Computed values

Within PBEsol, CdHg2Te3 [Imm2, orthorhombic] is found to have a cell parameter a of 4.618 Å, a cell parameter along the b axis of 13.82 Å, a unit cell dimension c of 6.488 Å, a density of 7.192 g/cm3, a mean NN distance of 2.816 Å and a shortest interatomic contact of 2.814 Å.

NiAs-type CrTe was studied in LDA, where its total magnetic moment per atom equals 1.7 μB per atom. Measurements on CrTe (P63/mmc) find a saturation moment per atom of 1.2 μB (extrapolated to 0 K).

CdHg5Te6 [P1, triclinic] was studied in HSE06@PBE, where its calculated VBM–CBM gap equals 0.7 eV.

Si6GeC2Sn3 [Cm, monoclinic] was studied in rev-vdW-DF2, where its formation energy from the elements equals 0.4 eV/atom.

Within PBE+D3(BJ), neutral Ag on the Al site in Cs2AgAlCl6 [Fm-3m, cubic] (vs. pure elements, 40 atoms/cell) (remark: doubtful: it includes the strain energy of another functional's geometry) is found to have an E_form of 4.5 eV.

Neutral Al on the Ga site (site 1 of 2) in InGaAlP3 [P3m1, trigonal] (cell size N_atoms = 36) was studied in PBEsol, where its average nearest-neighbor outward relaxation at the defect site equals 0.005 Å and its maximum atomic displacement in the host lattice equals 0.007 Å.

Within PBE, In3PSb2 [Imm2, orthorhombic] is found to have a calculated VBM–CBM gap of 0.0 eV.

Within HSE06@PBE, the (100) surface plane of Rb2S3 [Cmc2_1, orthorhombic] (3.8 Å slab) is found to have a calculated VBM–CBM gap of 2.5 eV.

Within PBEsol, a neutral vacant Hf site (6-fold site) in Hf3Si2 [P4/mbm, tetragonal] (30-atom supercell, Hf-rich conditions) is found to have an E_form of 4.1 eV.

Within RPBE, a neutral N vacancy (next to 2 Ge and 1 Si) in Ge3Si3N8 [P-6] (28-atom cell, from the pure elements) (remark: doubtful: it includes the strain energy of another functional's geometry) is found to have an E_form of 2.4 eV.

MgCdW2O8 [P2, monoclinic] was studied in MACE-MPA-0 (machine-learned potential), where its V/N equals 12 Å³/atom.

Sn2GePb [P3m1, trigonal] was studied in PET-OMat-S (machine-learned potential), where its V/N equals 35 Å³/atom.

Cd4Se2STe [Pmm2, orthorhombic] was studied in PBE, where its V/N equals 30 Å³/atom.

The (11-20) surface of NaScSTe [R3m] (6.0 Å film) was studied in MS2, where its ionisation energy equals 4.8 eV.

The (10-10) surface plane of 2H-AlP (6.7 Å slab) was studied in PET-MAD-S 1.6 (machine-learned potential), where its specific surface energy equals 0.9 J m⁻².

Within PW91, a neutral Ga vacancy in InGaAl2O6 [R3] (40-atom cell) is found to have a total spin moment per cell of 3 μ_B and a largest on-site spin moment of 0.267 μ_B.